## monoclinic HfO2 (P21/c), missing oxygen atom paired with a fluorine substitutional on oxygen, at O sites with 3 Hf neighbors (average 2.08 Å) and 3 Hf neighbors (average 2.08 Å), spin moment 0 μB in the +3 charge state and 1 μB in the +2 charge state
DD-r²SCAN results
remark: the pair isn't bound at some charges
ΔQ in the one-dimensional configuration coordinate diagram (+3/+2): 3.68 amu^½ Å
max. atomic displacement, +3/+2: 0.23 Å

## Si, silver on a lattice site, spin state with total moment 2 μB for defect charge +1 and 1 μB for defect charge 0
HSE06 results
remark: the spin is unsure
ΔQ in the one-dimensional configuration coordinate diagram (+1/0): 1.65 amu^½ Å
max. atomic displacement, +1/0: 0.10 Å

## wurtzite GaN (P63mc), Sn on Ga's site next to a vacancy of Ga, net spin 2 μB at charge 0 and 1 μB at charge -1
HSE06 results
ΔQ in the one-dimensional configuration coordinate diagram (0/-1): 1.72 amu^½ Å
max. atomic displacement, 0/-1: 0.11 Å

## ordered Hf0.5Zr0.5O2 (Pc), platinum substitutional on hafnium, spin state with total moment 0 μB for defect charge -2 and 1 μB for defect charge -3, metastable form of the defect at charge -3
HSE06 results
remark: one charge is never the lowest (negative U)
ΔQ in the one-dimensional configuration coordinate diagram (-2/-3): 2.40 amu^½ Å
max. atomic displacement, -2/-3: 0.27 Å

## InGaZnO4 (P2/m), Re on Ga's site, with its cations ordered, net spin 1 μB at charge +3 and 2 μB at charge +2
HISS results
ΔQ in the one-dimensional configuration coordinate diagram (+3/+2): 2.17 amu^½ Å
max. atomic displacement, +3/+2: 0.09 Å

## α-quartz SiO2, iridium interstitial, spin state with total moment 1 μB for defect charge +2 and 2 μB for defect charge +1, metastable form of the defect at charge +1
DD-r²SCAN results
ΔQ in the one-dimensional configuration coordinate diagram (+2/+1): 5.88 amu^½ Å
max. atomic displacement, +2/+1: 0.52 Å

## β-Si3N4, rhodium interstitial, spin state with total moment 1 μB for defect charge -2 and 0 μB for defect charge -3
DD-r²SCAN results
remark: one charge is never the lowest (negative U); the same atoms are lower as another defect
ΔQ in the one-dimensional configuration coordinate diagram (-2/-3): 2.02 amu^½ Å
max. atomic displacement, -2/-3: 0.27 Å

## 4H-SiC, missing carbon atom paired with a titanium substitutional on silicon, hk configuration, C(h) and Si(k) sites, total magnetic moment 1 μ_B for q = -1 and 0 μ_B for q = -2
r2SCAN results
ΔQ in the one-dimensional configuration coordinate diagram (-1/-2): 1.08 amu^½ Å
max. atomic displacement, -1/-2: 0.10 Å

## α-Al2O3 (R-3c), P on O's site, net spin 0 μB at charge +7 and 1 μB at charge +6
HISS results
remark: it has rearranged away from the named sites; one charge is never the lowest (negative U); the same atoms are lower as another defect; an unsure charge correction
ΔQ in the one-dimensional configuration coordinate diagram (+7/+6): 2.35 amu^½ Å
max. atomic displacement, +7/+6: 0.27 Å